First-principles data

Task: estimate the ωB97M-V/C-PCM//B3LYP-D4 with no outer waters and a literature proton hydration energy result for the aqueous equilibrium [SbCl2(OH)(H2O)] ⇌ [SbCl2(OH)2]⁻ + H⁺ (remark: the same calculation in ωB97M-V/SMD missed its lab check).
Answer: pKa value at 25 °C -2.2

Task: estimate the r2SCAN-D4/SMD//B3LYP-D4 with no outer waters and a literature proton hydration energy result for the aqueous protolytic equilibrium [NbO(OH)(H₂O)₄]²⁺ ⇄ [NbO(OH)₂(H₂O)₃]⁺ + H⁺ (remark: the same calculation in ωB97M-V/SMD missed its lab check; the method's mean absolute error on like measurements is 4.0 log units).
Answer: pKa value at 25 °C -9.4

Q: What does ωB97M-V/SMD//B3LYP-D4 with 12 explicit outer waters give for the aqueous-phase deprotonation step [Si(C$_{3}$H$_{2}$O$_{4}$)(C$_{3}$H$_{3}$O$_{4}$)(OH)(H$_{2}$O)$_{2}$] → [Si(C$_{3}$H$_{2}$O$_{4}$)$_{2}$(OH)(H$_{2}$O)]⁻ + H$_{2}$O + H⁺ (ligand, in any protonation state: malonate) (remark: this method missed its lab check; the method's mean absolute error on like measurements is 1.6 log units)?
A: The pKa value at 25 °C is -4.7 and the standard Gibbs free energy of reaction at 25 °C is -26.8 kJ/mol.

Q: What does PBE0-D3(BJ)/SMD//B3LYP-D4 with no outer waters and a literature proton hydration energy give for the acid dissociation [BF$_{3}$(OH)]⁻ ⇌ [BOF$_{3}$]²⁻ + H⁺ in aqueous solution (remark: the same calculation in ωB97M-V/SMD missed its lab check; the method's mean absolute error on like measurements is 4.1 log units)?
A: The pKa value at 25 °C is 29.4.

Q: What does r2SCAN-D4/SMD//B3LYP-D4 with 12 explicit outer waters give for the acid dissociation [NbF$_{5}$(OH)]⁻ ⇌ [NbOF$_{5}$]²⁻ + H⁺ in aqueous solution (remark: the same calculation in ωB97M-V/SMD missed its lab check; the method's mean absolute error on like measurements is 2.6 log units)?
A: The pKa value at 25 °C is 0.8.

Task: estimate the ωB97M-V/SMD//B3LYP-D4 with no outer waters and a literature proton hydration energy result for the aqueous equilibrium [ZnF2(H2O)4] ⇌ [ZnF2(OH)(H2O)]⁻ + 2 H2O + H⁺ (remark: this method missed its lab check; the method's mean absolute error on like measurements is 4.1 log units).
Answer: pKa value at 25 °C 6.2 and standard Gibbs free energy of reaction at 25 °C 35.6 kJ/mol

Q: What does ωB97M-V/SMD//B3LYP-D4 with no outer waters and a literature proton hydration energy give for H⁺ release in aqueous medium ([Si(C$_{2}$H$_{3}$O$_{2}$)(OH)$_{3}$] + H$_{2}$O ⇄ [Si(C$_{2}$H$_{3}$O$_{2}$)(OH)$_{4}$]⁻ + H⁺) (ligand, in any protonation state: acetate) (remark: this method missed its lab check; the method's mean absolute error on like measurements is 4.1 log units)?
A: The pKa value at 25 °C is 7.7 and the standard Gibbs free energy of reaction at 25 °C is 44.2 kJ/mol.

Task: estimate the ωB97M-V/SMD//B3LYP-D4 with no outer waters and a literature proton hydration energy result for the aqueous equilibrium [TiO(C2H4O2)(H2O)4]²⁺ ⇌ [TiO(C2H3O2)(H2O)4]⁺ + H⁺ (ligand, in any protonation state: acetate) (remark: this method missed its lab check; the method's mean absolute error on like measurements is 4.1 log units).
Answer: pKa value at 25 °C -7.7 and standard Gibbs free energy of reaction at 25 °C -43.7 kJ/mol

Q: What does ωB97M-V/SMD//B3LYP-D4 with no outer waters and a literature proton hydration energy give for the acid dissociation [PdCl$_{3}$(H$_{2}$O)]⁻ ⇌ [PdCl$_{3}$(OH)]²⁻ + H⁺ in aqueous solution (remark: this method missed its lab check; the method's mean absolute error on like measurements is 4.1 log units)?
A: The pKa value at 25 °C is 9.8 and the standard Gibbs free energy of reaction at 25 °C is 56.1 kJ/mol.

Task: estimate the PBE0-D3(BJ)/SMD//B3LYP-D4 with no outer waters and a literature proton hydration energy result for the aqueous-phase deprotonation step [Ti(OH)$_{3}$(H$_{2}$O)$_{3}$] → [Ti(OH)$_{4}$(H$_{2}$O)]⁻ + H$_{2}$O + H⁺ (remark: the same calculation in ωB97M-V/SMD missed its lab check; the method's mean absolute error on like measurements is 4.1 log units).
Answer: pKa value at 25 °C 10.7

Task: estimate the PBE0-D3(BJ)/SMD//B3LYP-D4 with no outer waters and a literature proton hydration energy result for the acid–base equilibrium C$_{6}$H$_{8}$N$_{3}$O$_{2}$⁻ ⇌ H⁺ + C$_{6}$H$_{7}$N$_{3}$O$_{2}$²⁻ in aqueous medium (ligand, in any protonation state: L-histidinate) (remark: the same calculation in ωB97M-V/SMD missed its lab check; the method's mean absolute error on like measurements is 3.8 log units).
Answer: pKa value at 25 °C 20.0

Task: estimate the ωB97M-V/SMD//B3LYP-D4 with 12 explicit outer waters plus a DLPNO-CCSD(T) correction found without them result for the acid dissociation [TeOF$_{2}$(OH)$_{3}$]⁻ ⇌ [TeO$_{2}$F$_{2}$(OH)$_{2}$]²⁻ + H⁺ in aqueous solution (remark: the same calculation in ωB97M-V/SMD missed its lab check; the method's mean absolute error on like measurements is 1.9 log units).
Answer: pKa value at 25 °C 5.5

Task: estimate the ωB97M-V/C-PCM//B3LYP-D4 with no outer waters and a literature proton hydration energy result for the acid dissociation [Cu(C$_{2}$H$_{4}$NO$_{2}$)(H$_{2}$O)$_{4}$]⁺(aq) ⇌ [Cu(C$_{2}$H$_{4}$NO$_{2}$)(OH)(H$_{2}$O)$_{2}$](aq) + H$_{2}$O + H⁺(aq) (ligand, in any protonation state: glycinate) (remark: the same calculation in ωB97M-V/SMD missed its lab check).
Answer: pKa value at 25 °C 5.6

Q: What does PBE0-D3(BJ)/SMD//B3LYP-D4 with no outer waters and a literature proton hydration energy give for the loss of H⁺ from [FeF(H$_{2}$O)$_{5}$]⁺ to give [FeF(OH)(H$_{2}$O)$_{4}$] in water (remark: the same calculation in ωB97M-V/SMD missed its lab check; the method's mean absolute error on like measurements is 4.1 log units)?
A: The pKa value at 25 °C is 12.2.

Task: estimate the ωB97M-V/SMD//B3LYP-D4 with no outer waters and a literature proton hydration energy result for the aqueous equilibrium H2P2O7²⁻ ⇌ HP2O7³⁻ + H⁺ (ligand, in any protonation state: pyrophosphate) (remark: this method missed its lab check; the method's mean absolute error on like measurements is 3.0 log units).
Answer: pKa value at 25 °C 9.9 and standard Gibbs free energy of reaction at 25 °C 56.5 kJ/mol

Q: What does PBE0-D3(BJ)/SMD//B3LYP-D4 with 12 explicit outer waters give for the acid dissociation [Hf(OH)$_{4}$(H$_{2}$O)$_{2}$] ⇌ [Hf(OH)$_{5}$(H$_{2}$O)]⁻ + H⁺ in water (remark: the same calculation in ωB97M-V/SMD missed its lab check; the method's mean absolute error on like measurements is 2.2 log units)?
A: The pKa value at 25 °C is 6.7.

Task: estimate the ωB97M-V/SMD//B3LYP-D4 with 12 explicit outer waters result for the aqueous-phase deprotonation step [Si(C$_{6}$H$_{5}$O$_{2}$)$_{2}$(OH)$_{2}$] → [Si(C$_{6}$H$_{4}$O$_{2}$)$_{2}$(OH)]⁻ + H$_{2}$O + H⁺ (ligand, in any protonation state: catecholate) (remark: this method missed its lab check; the method's mean absolute error on like measurements is 1.6 log units).
Answer: pKa value at 25 °C -1.4 and standard Gibbs free energy of reaction at 25 °C -7.8 kJ/mol

Task: estimate the ωB97M-V/C-PCM//B3LYP-D4 with no outer waters and a literature proton hydration energy result for C$_{3}$H$_{4}$O$_{4}$(aq) ⇌ H⁺(aq) + C$_{3}$H$_{3}$O$_{4}$⁻(aq) (ligand, in any protonation state: malonate) (remark: the same calculation in ωB97M-V/SMD missed its lab check).
Answer: pKa value at 25 °C 0.3

Q: What does ωB97M-V/SMD//B3LYP-D4 with 12 explicit outer waters plus a DLPNO-CCSD(T) correction found without them give for the acid dissociation [Sn(H$_{2}$PO$_{4}$)(H$_{2}$O)$_{4}$]⁺(aq) ⇌ [Sn(HPO$_{4}$)(H$_{2}$O)$_{3}$](aq) + H$_{2}$O + H⁺(aq) (ligand, in any protonation state: phosphate) (remark: the same calculation in ωB97M-V/SMD missed its lab check; the method's mean absolute error on like measurements is 1.9 log units)?
A: The pKa value at 25 °C is 1.1.

Q: What does LC-ωPBE-D3(BJ)/SMD//B3LYP-D4 with no outer waters and a literature proton hydration energy give for the proton dissociation step [Sc(HO$_{2}$)(H$_{2}$O)$_{5}$]^2+ <=> [Sc(HO$_{2}$)(OH)(H$_{2}$O)$_{4}$]^+ + H^+ in water (ligand, in any protonation state: peroxide) (remark: the same calculation in ωB97M-V/SMD missed its lab check; the method's mean absolute error on like measurements is 4.1 log units)?
A: The pKa value at 25 °C is 5.9.

Task: estimate the r2SCAN-D4/SMD//B3LYP-D4 with no outer waters and a literature proton hydration energy result for the acid dissociation [Si(C$_{3}$H$_{3}$O$_{4}$)(OH)$_{3}$] ⇌ [Si(C$_{3}$H$_{2}$O$_{4}$)(OH)$_{3}$]⁻ + H⁺ in water (ligand, in any protonation state: malonate) (remark: the same calculation in ωB97M-V/SMD missed its lab check; the method's mean absolute error on like measurements is 4.0 log units).
Answer: pKa value at 25 °C 2.9

Q: What does r2SCAN-D4/SMD//B3LYP-D4 with 12 explicit outer waters give for the aqueous-phase deprotonation step [In(C$_{6}$H$_{5}$O$_{7}$)(H$_{2}$O)$_{4}$] → [In(C$_{6}$H$_{5}$O$_{7}$)(OH)(H$_{2}$O)$_{2}$]⁻ + H$_{2}$O + H⁺ (ligand, in any protonation state: citrate) (remark: the same calculation in ωB97M-V/SMD missed its lab check; the method's mean absolute error on like measurements is 2.6 log units)?
A: The pKa value at 25 °C is 2.5.

Task: estimate the LC-ωPBE-D3(BJ)/SMD//B3LYP-D4 with no outer waters and a literature proton hydration energy result for the aqueous equilibrium [W(OH)4(H2O)2] ⇌ [W(OH)5(H2O)]⁻ + H⁺ (remark: the same calculation in ωB97M-V/SMD missed its lab check; the method's mean absolute error on like measurements is 4.1 log units).
Answer: pKa value at 25 °C 10.9

Q: What does ωB97M-V/SMD//B3LYP-D4 with no outer waters and a literature proton hydration energy give for the addition of H$_{2}$O to [GeCl$_{3}$(OH)$_{2}$]⁻ with loss of H⁺ to form [GeCl$_{3}$(OH)$_{3}$]²⁻ in aqueous media (remark: this method missed its lab check; the method's mean absolute error on like measurements is 4.1 log units)?
A: The pKa value at 25 °C is 11.1 and the standard Gibbs free energy of reaction at 25 °C is 63.6 kJ/mol.